Simulation summary

| crystal | symmetry | case | method | remark | local moment on the Ta atom (charge 0, in its PAW sphere) [μB] |
|---|---|---|---|---|---|
| Mg3CdTe4 | P-43m | point defect Ta_Cd, chemically ordered alloy | r2SCAN+rVV10 | the spin is unsure | 1.77 |